DFT results

Compound, Case, Method, Remark, Result
a free-standing (101) film of 8 cation layers cut from polar orthorhombic (Pca21) ZrO2, "polar axis c, 1×2 cell, with 3 × (F⁻ added on the positive face and O replaced by F on the negative face) per 74 Å² cell", r2SCAN+rVV10, not checked against measurements, average nearest-neighbour bond length in cation plane 1 starting from the polarisation's positive face 2.073 Å; average nearest-neighbour bond length in cation plane 2 starting from the polarisation's positive face 2.169 Å; average nearest-neighbour bond length in cation plane 3 starting from the polarisation's positive face 2.153 Å; average nearest-neighbour bond length in cation plane 4 starting from the polarisation's positive face 2.159 Å; average nearest-neighbour bond length in cation plane 5 starting from the polarisation's positive face 2.148 Å; average nearest-neighbour bond length in cation plane 6 starting from the polarisation's positive face 2.146 Å
vacuum-separated HfO2 (010) slab containing 6 cation layers and constructed from the monoclinic structure (space group P21/c), "+3% in-plane biaxial strain, unpassivated", r2SCAN+rVV10, not checked against measurements, "mean cation–anion bond length in cation layer 1 (numbered from the surface, average of the two faces) 2.105 Å; mean cation–anion bond length in cation layer 2 (numbered from the surface, average of the two faces) 2.151 Å; mean cation–anion bond length in cation layer 3 (numbered from the surface, average of the two faces) 2.138 Å"
vacuum-separated Hf0.5Zr0.5O2 (-111) slab containing 2 cation layers and constructed from the monoclinic structure (space group P21/c), "ordering: alternating Hf/Zr planes, surface substitution: O → 2 F, substitutions per face per cell: 4, cell area: 44 Å²", r2SCAN+rVV10, not checked against measurements; it may have no barrier to the lower form; only metastable, avg. bond length (cation layer no. 1 from the higher-vacuum-level surface) 2.092 Å; avg. bond length (cation layer no. 2 from the higher-vacuum-level surface) 2.089 Å